Cu(100) with 25% of its top-layer atoms replaced by Zn was studied in PBEsol (remark: the added element's arrangement is assumed), where its work function φ equals 4.5 eV.